First-principles data

| crystal | symmetry | case | theory | average volume per atom [A^3/atom] |
|---|---|---|---|---|
| Hf5S6Se2Te2 | Cm | +1% uniaxial strain along [100] | PBE+D3(BJ) | 24.0 |
| CdMg3S3Te | P3m1 | -1% biaxial strain in the (0001) plane | PET-MAD-S 1.6+D3(BJ) (machine-learned potential) | 25.1 |
| InGa2AlO6 | R3 | -2.25% uniaxial strain along [1-100] | DFT (LDA) | 9.8 |
| Al4B2N3As3 | P3m1 | - | rev-vdW-DF2 | 13.6 |
| In3Al2As4P | R3m | - | PBE+D3 | 26.0 |
| Cd4Hg2SeS5 | P3m1 | - | PET-OMAD-S+D3(BJ) (machine-learned potential) | 24.7 |
| Ca2ZnO2Cl2 | I4/mmm | - | MACE-MPA-0 (machine-learned potential) | 16.7 |
| Ga2AlN3 | I-4m2 | - | DFT-PBE | 11.4 |
| Mg2LaNi9 | R-3m | - | DFT-PBEsol | 13.2 |
| Li8PtO6 | R-3 | at 2.5 GPa | DFT-r2SCAN | 8.2 |
| Li4GeCO6 | C2 | at 12 GPa | DFT-PBEsol | 8.5 |
| Cu3In2ScO6 | C2/m | - | DFT-PBE | 14.0 |